ScTaC2 in R-3m, (11-20) surface, 7.9 Å film
functional: DFT-PBEsol
electron work function: 3.94 eV